DFT results

## K2Se3 [Cmc21], -3% biaxial strain in the (010) plane, other dimensions held
PBE results
hole conductivity effective mass (directional harmonic mean): 1.427 m₀
elastic strain energy: 8.746 meV per atom
average in-plane normal stress (+ tensile, − compressive): -1.352 GPa

## orthorhombic KSrVO₄ [Pnma]
PBEsol results
hole conductivity effective mass (directional harmonic mean): 2.224 m₀

## tetragonal Sr₂HfTiO₆ [I4/m], +3.6% biaxial strain parallel to (001), zero out-of-plane strain
PBEsol results
remark: doubtful
hole conductivity effective mass (directional harmonic mean): 1.642 m₀
elastic strain energy: 34.87 meV per atom

## ScBN2 [P3m1]
LDA results
hole conductivity effective mass (directional harmonic mean): 1.081 m₀

## orthorhombic ordered MoS₀.₅Te₁.₅ [Imm2], +1% biaxial strain parallel to (010), zero out-of-plane strain
optB88-vdW results
remark: doubtful: the gap is so narrow that the bands may be inverted
hole conductivity effective mass (directional harmonic mean): 0.976 m₀

## trigonal ordered CdS₀.₅Se₀.₅ [P3m1]
MS2 results
hole conductivity effective mass (directional harmonic mean): 0.374 m₀

## rhombohedral V₂Mo₂O₁₁ [R-3m]
LDA results
remark: doubtful
hole conductivity effective mass (directional harmonic mean): 2.007 m₀

## monoclinic GaAlO₃ [Cm], -0.5% (001) biaxial strain
PBE+D3(BJ) results
hole conductivity effective mass (directional harmonic mean): 3.692 m₀

## triclinic Ca₄HfN₄ [P-1], +2% (100) biaxial strain
r2SCAN results
hole conductivity effective mass (directional harmonic mean): 2.293 m₀
elastic strain energy: 6.744 meV per atom
average in-plane normal stress (+ tensile, − compressive): 3.322 GPa

## HgGa2S4 [Ama2]
PBEsol results
hole conductivity effective mass (directional harmonic mean): 0.397 m₀
total-energy difference E − E(ordered I-4): 49.31 meV per atom

## half-Heusler LiMgP [F-43m]
revPBE results
hole conductivity effective mass (directional harmonic mean): 0.393 m₀

## trigonal Mg₄GeSiO₈ [P3m1], +1.6% [0001] uniaxial strain
PBEsol results
hole conductivity effective mass (directional harmonic mean): 3.843 m₀
elastic strain energy: 2.446 meV per atom
uniaxial stress σ (positive in tension): 4.801 GPa